one-shot HSE06 on r2SCAN+rVV10 orbitals and geometries gives an unsupported (100) nanosheet of 8 cation layers taken from cubic rock-salt AlN (Fm-3m) (zero adsorbate coverage) (remark: not checked against measurements; the k-mesh can miss a band edge) a mean ionization potential (IP) of the top and bottom surfaces of 5.47 eV, an E_vac − E_CBM averaged over both faces of 1.05 eV and a computed E_g (counting any surface states) of 4.42 eV. HSE06 predicts that an Ir substitutional (IrC) in diamond (C) (in the q = +1 charge state) (remark: from a small supercell, whose images affect the defect strongly) has an interatomic separation r(Ir-C) for the 4 C atoms closest to Ir of 1.82 Å and a stretching force constant between iridium and each of its 4 nearest carbon atoms of 36.2 eV/Å². ωB97M-V//ωB97X-D3(BJ) gives the dissociation of an isolated GaHI molecule into GaH and I⁻ upon capture of a free electron (remark: not checked against measurements) a thermochemical onset at 0 K of -1.35 eV. ωB97M-V//ωB97X-D3(BJ) gives the reaction CBrI2(g) → CI2(g) + Br(g) (remark: not checked against measurements) an energy required to break the bond at T = 0 K of 2.45 eV. ωB97M-V/SMD//B3LYP-D4 gives the reaction of the silicon oxynitride model cluster Si(OSiH3)(NH2)2-NHSiH3 with aqueous F⁻ to break the Si–N bond (3 added explicit waters, c(etchant) = 1 mol/L, along the associative path) (remark: this method missed its lab check; ωB97M-V's Si-N barriers are far below those from measured etch rates) an effective activation Gibbs energy at 25 °C (maximum rise above the lowest preceding minimum, reactants included) of 75.7 kJ mol⁻¹, a decadic logarithm of the Eyring–Polanyi rate per bond in s⁻¹ at 25 °C with etchant at 1 mol dm⁻³ of -0.5 and a log k_2 (Eyring, per bond, k_2 in M⁻¹ s⁻¹, 25 °C, infinite dilution) of -0.5. PBEsol predicts that wurtzite AlN with Ca on 8.33% of the cation sites and Zr on 8.33% of the cation sites ((0001) film at +2% biaxial strain, one quasi-random Al40Ca4Zr4N48 cell, single domain) (remark: the same calculation in r2SCAN+rVV10 missed its lab check) has an out-of-plane d33,f of a substrate-clamped film of 11.05 pm/V. transition-state theory on r2SCAN+rVV10 predicts that one H2O molecule in amorphous Ta2O5 network (at the bottleneck of one simulation cell, within a ring of 6 Ta and 6 O, centered 2.34 Å from the nearest atom of the unperturbed glass, shortest contact H···O 1.69 Å) (remark: not checked against measurements; a learned potential made the glass; for the intact gas, which may also react with the glass; uncertain by an order of magnitude or more; a real film may be far more permeable) has a log₁₀ gas permeability in mol·m/(m²·s·Pa), that cell, dilute limit, 200 °C of -15.3 and a log₁₀ gas permeability in mol·m/(m²·s·Pa), that cell, dilute limit, 400 °C of -15.4. a collision-limit estimate on PBE0-D3(BJ) predicts that the gas-phase reaction Si(NHMe)(OMe)3 → Si(OMe)3 + NHMe (remark: not checked against measurements) has an upper limit of log10 k∞ (k∞ in s⁻¹) at 200 °C of -28.3, an upper limit of log10 k∞ (k∞ in s⁻¹) at 300 °C of -20.0 and an upper limit of log10 k∞ (k∞ in s⁻¹) at 400 °C of -14.1. ωB97M-V/SMD//B3LYP-D4 predicts that the first transition state in the aqueous cleavage of the Al-O bond of Al(OH)2(H2O)-OAl(OH)2(H2O) (a cluster model of Al2O3) by H2SO4 (3 further explicit waters, etchant at 1 mol/L, its parts already together, a path on which the metal first binds the new group; at this point: Al-O forms) has a Wiberg bond index of the Al–O bond to the leaving group of 0.44, an IAO charge on the central Al atom of 1.55 e, an IAO charge on the leaving O of -0.91 e and a forming-bond Al–O Wiberg index of 0.09. CCSD(T)//ωB97X-D3(BJ) gives the gas-phase ion-pair formation e⁻ + BiMe2 → BiMe⁺ + CH3⁻ + e⁻ (remark: not checked against measurements) a thermochemical onset at 0 K of 9.11 eV. RPBE//r2SCAN+rVV10 predicts that the reaction P (adatom) + Ge (top layer) → P (top layer) + Ge (adatom) (incorporation of an adatom) on clean Ge-terminated Si(001)-(2×1) (periodic surface cell, 2.36 nm²) (remark: not checked against measurements) has an energy change on incorporation (negative if favorable) of -0.56 eV. rev-vdW-DF2//r2SCAN+rVV10 gives the etch step *Ir + *OH + HCl(g) → *Ir-Cl + H2O(g) (HCl turning OH into H2O; once the site has reacted with 1 HCl) on Ir(111), with a quarter layer of O in fcc hollows (2×2) (1.02 nm² cell) (remark: not checked against measurements; a better way to the gas may need less) an E_des of the gaseous product of 0.91 eV. r²SCAN gives an O atom (bonded to 1 In, 1 Ga and 2 Zn; 2.42 Å from the defect) at interstitial H (charge -1; as H on metal; nearest metals Zn at 1.6 Å, Zn at 1.7 Å, Ga at 2.3 Å, Zn at 2.8 Å and In at 3.1 Å) in amorphous In-Ga-Zn oxide (In:Ga:Zn = 1:3:6) (remark: such values missed their lab check; a learned potential made the glass; usually not the lowest form at this charge) a ¹⁷O quadrupole coupling constant (C_Q) of -2.60 MHz and an EFG asymmetry parameter η of 0.71. ωB97M-V//r2SCAN+rVV10 predicts that the reaction [C4H10O2Si]H* + HfCp(NMe2)3 → [C4H10O2Si]Hf(C5H5)(NMe2)2* + HNMe2 (HfCp(NMe2)3 = (cyclopentadienyl)tris(dimethylamido)hafnium) at a full inhibitor layer of butyltrihydroxysilane (bound by Si(nBu)(OH)3 + H* → SiC4H11O2* + H2O; 2.8 per nm²) on a-SiO2 (4.1 OH/nm²) (simulation cell cross-section 1.45 nm²) (remark: not checked against measurements; from a constrained structure, not a true saddle; one patch of a glass that a learned potential made; the slab has a lower form; the true top may be higher) has a ΔE‡ relative to the separated reactants of -0.63 eV and an activation barrier from the adsorbed state of 0.50 eV. ωB97M-V//ωB97X-D3(BJ) predicts that the gas-phase dissociation Sn(allyl)⁺ → Sn⁺ + allyl (remark: not checked against measurements) has an E_diss at 0 K of 2.70 eV. r²SCAN predicts that an O atom (neighbours Zn at 1.90 Å (which has 4 O), In at 2.10 Å (5 O), In at 2.12 Å (6 O); 2.37 Å from the defect) at interstitial H (charge -1; as H on metal; nearest metals In at 1.8 Å, In at 2.0 Å, In at 2.9 Å, In at 2.9 Å and In at 3.0 Å) in amorphous In-Zn oxide (In:Zn = 1:1) (remark: not checked against measurements; a learned potential made the glass; usually not the lowest form at this charge; without the cell's charged background, about 0.2 eV higher per unit of positive charge; with the core hole its sign may differ) has an initial-state O 1s core-level shift (CLS) from the mean O binding energy in the defect-free film of -0.63 eV and an initial-state O 1s core-level binding energy shift relative to the same atom in the defect-free structure of -0.26 eV. PBEsol ΔSCF on r2SCAN+rVV10 geometries gives a C atom (in C2H5; bonded to 2 H and C, and to Ga of the surface) of reacted GaEt3 (split into C4H10Ga (on O) and C2H5 (on Ga)) on bare amorphous InGaZnO4 (coverage 0.86 per nm²) (remark: not checked against measurements; one small patch, and a learned potential made the glass; other products may be lower) a core-level C 1s binding-energy shift (relative to C bonded to 2 H, C and Ga in gaseous GaEt3) of -0.14 eV. r2SCAN+rVV10 predicts that a vacuum-separated HfO2 (110) slab containing 4 cation planes and constructed from the tetragonal structure (space group P42/nmc) (Miller indices refer to a 3.6 × 3.6 × 5.2 Å cell, 2 O per 26 Å² cell on each surface replaced by 2 F each) (remark: not checked against measurements; the film left that phase as it relaxed, and what it became depends on the search) has a mean bond distance from surface F to its 2 nearest-neighbor cations of 2.10 Å, an average Bader charge on surface F atoms bonded to 2 cations of -0.74 e, a mean bond distance from surface O to its 3 nearest-neighbor cations of 2.05 Å and an average Bader charge on surface O atoms bonded to 3 cations of -1.28 e. RPBE//rev-vdW-DF2 gives the dissociation of adsorbed CH3CH2NHCH3 into adsorbed CH3CHNHCH3 and H on Ru(10-15) a forward activation barrier from the adsorbed reactant of 0.55 eV and an E_TS relative to the gas-phase reactant of -0.10 eV. rev-vdW-DF2 on r2SCAN+rVV10 geometries gives one triplet O2 molecule in amorphous Al2SiO5 (at one cell's lowest site, centred 2.39 Å from the nearest atom of the undisturbed glass, closest contact O to O 2.55 Å) (remark: not checked against measurements; a learned potential made the glass; the search can miss sites where the gas takes an electron or reacts) a solution energy (relative to the free gas, negative if bound) of 0.53 eV. PBE0-D3(BJ) predicts that gaseous TaF4(OH) has a dipole moment of the molecule, μ of 2.15 D, a HOMO energy, E_HOMO of -11.15 eV, a computed HOMO–LUMO gap of 8.92 eV, a zero-point vibrational correction of 58.2 kJ mol⁻¹, a S°(298 K) of 372 J/(mol K) and a harmonic wavenumber of the most intense infrared absorption of 664 cm⁻¹. r2SCAN-D4/SMD//B3LYP-D4 gives the aqueous cleavage of the Si-H bond of Si(OSiH3)2(SiH3)-H (a cluster model of silicon's native oxide) by F⁻ (3 added explicit waters, c(etchant) = 1 mol/L, along the associative path) (remark: this method missed its lab check) an effective activation Gibbs energy at 25 °C (maximum rise above the lowest preceding minimum, reactants included) of 52.4 kJ mol⁻¹ and a decadic logarithm of the Eyring–Polanyi rate per bond in s⁻¹ at 25 °C with etchant at 1 mol dm⁻³ of 3.6. HSE06 gives the vacancy-N pair (VAs–NAs) in CuAu-type In0.5Ga0.5As (ordered alloy, lowest-energy configuration along the migration path) (remark: a rival form or path lies close; not checked against measurements) a lowest diagonal component of the elastic dipole tensor in its principal axes, for charge state +1 and a Fermi level at the valence band edge (positive if it swells the crystal) of -22.4 eV, a middle eigenvalue of the elastic dipole tensor, charge state +1, E_F at the valence band maximum (positive for lattice expansion) of -18.1 eV and a largest principal elastic dipole component, q = +1, Fermi level referenced to and set at the VBM (positive sign for lattice dilation) of -5.9 eV. RPBE//rev-vdW-DF2 predicts that the reaction Ni(CH3NC(CH3)NCH2)(Me-amd)* → Ni(Me-amd)* + CH3NC(CH3)NCH2* on Al/Ni-terminated NiAl(110) (Me-amd: N,N'-dimethylacetamidinate) has a forward activation barrier from the adsorbed reactant of 0.12 eV. r2SCAN+rVV10 predicts that tetrakis(dimethylamido)hafnium adsorbed on a full inhibitor layer of acetic acid (bound by AcOH + OH* → C2H3O2* + H2O; 3.8 per nm²), less one molecule per cell, on Ru(0001) surface covered by disordered RuO2 with 3.8 OH/nm² (Ru native-oxide model) (simulation cell cross-section 1.57 nm²) (remark: a better pose may have been missed; one patch of a glass that a learned potential made; the reference layer relaxed to a lower form) has a minimum H(molecule)–Ru(surface) distance of 2.51 Å, an elevation of the precursor's Hf above the highest non-hydrogen atom of the undisturbed layer of 0.3 Å and a net molecular charge in the adsorbed state (Bader partitioning) of 0.25 e. transition-state theory on RPBE//r2SCAN+rVV10 gives the etch step (*NH)(*O)SiF2 + HF(g) → (*O)SiF3···*NH2 (HF adding across the Si-N back bond; once the site has reacted with 1 HF) on amorphous Si2N2O with 1.7 NH2, 3.4 OH and 3.4 NH per nm² (at the Si that starts bonded to F at 1.58, F at 1.60, O at 1.62 and N at 1.68 Å, 1.18 nm² cell) (remark: r2SCAN+rVV10 missed its lab check on barriers; a higher saddle may lie on the way; its edge-sharing tetrahedra may be unusually reactive; one patch of a glass that a learned potential made; one site of one small amorphous model; the surface is metastable, as it has a lower form) a decadic logarithm of the barrier-crossing frequency per vacant site in s⁻¹ from the gas at 1 Torr and 250 °C of -6.2, a decadic logarithm of the barrier-crossing frequency per vacant site in s⁻¹ from the gas at 1 Torr and 600 °C of -2.9, a common logarithm of the rate coefficient in s⁻¹ for crossing the barrier from the adsorbed state at 25 °C of -9.3, a common logarithm of the rate coefficient in s⁻¹ for crossing the barrier from the adsorbed state at 250 °C of -0.3 and a common logarithm of the rate coefficient in s⁻¹ for crossing the barrier from the adsorbed state at 600 °C of 4.5. harmonic transition-state theory on rev-vdW-DF2 gives the elementary step *NO → *N + *O on W(110) (remark: this method missed its lab check on barriers; the saddle has no imaginary mode on a rigid slab; the saddle is mainly another motion than the bond's breaking) a lg(k_fwd/s⁻¹) at 200 °C of 12.6, a lg(k_fwd/s⁻¹) at 300 °C of 12.6, a lg(k_fwd/s⁻¹) at 400 °C of 12.6 and a log10 of the backward rate constant in site⁻¹ s⁻¹ at 300 °C and unit coverages of -17.2. scalar-relativistic CCSD(T) gives a pair of neutral Na and Os atoms in vacuum (state: lowest found, energy reference: free atoms) (remark: not checked against measurements; lacks spin-orbit coupling, which matters here) a two-body interaction energy at 1.5 Å separation of 11.55 eV, a two-body interaction energy at 1.6 Å separation of 7.944 eV, a two-body interaction energy at 1.8 Å separation of 3.178 eV, a two-body interaction energy at 2 Å separation of 0.821 eV, a two-body interaction energy at 2.2 Å separation of -0.364 eV and a two-body interaction energy at 2.4 Å separation of -0.918 eV. RPBE//r2SCAN+rVV10 gives the reaction CH3* + H* → CH4(g) (recombinative desorption) at neighbouring atoms of two dimers in one row (Ge-CH3 and Ge-H) on otherwise clean Si(001)-2×1 (2.36 nm² cell) (remark: r2SCAN+rVV10 missed its lab check on barriers; the reference surface relaxed to a lower form) a forward activation energy of 2.01 eV and an E_a,rev (from adsorbed products) of 1.89 eV. LAK + Boltzmann transport with a constant mean free path predicts that MgRuSn4 (I4/mcm) (r2SCAN structure) (remark: not checked against measurements) has a transverse orbital magnetoresistance Δρ/ρ at Bλ = 100 T nm (averaged over three axes) of 4.7 %, a transverse orbital magnetoresistance Δρ/ρ at Bλ = 1000 T nm (averaged over three axes) of 130 %, an orbital magnetoresistance with field parallel to current (average of three axes, B times mean free path = 100 T nm) of 1.8 % and an orbital magnetoresistance with field parallel to current (average of three axes, B times mean free path = 1000 T nm) of 20 %. r2SCAN on r2SCAN+rVV10 geometries predicts that a freestanding (100)-oriented antipolar Pbca Hf0.5Zr0.5O2 thin film with a thickness of 6 cation layers (uncapped, strained -3% along both in-plane axes, Hf and Zr each occupying every other cation plane, face indexed on a 10.0 × 5.2 × 5.1 Å lattice) (remark: not checked against measurements; it may have no barrier to the lower form; only metastable) has a surface energy γ (mean of both faces, relative to the equally strained crystal) of 1.93 J m-2, an E − E_bulk(monoclinic P21/c, unstrained) of 637.0 meV per cation and an absolute difference in E_vac between the top and bottom surfaces of 0.02 eV. optB88-vdW//r2SCAN+rVV10 predicts that the reaction O-[C6H11]* + Hf(NMe2)4 → O-Hf(NMe2)3* + [C6H11]NMe2 (Hf(NMe2)4 = tetrakis(dimethylamido)hafnium) at a full inhibitor layer of 3-hexyne (bound by hexyne + H* → C6H11*; 2.8 per nm²) on model native oxide of Cu: Cu2O(100), bridging OH coverage 5.6 per nm² (simulation cell cross-section 1.43 nm²) (remark: not checked against measurements) has a reaction energy from the separated reactants to the adsorbed products of 2.20 eV and a ΔE_rxn (separated reactants → separated products) of -0.50 eV.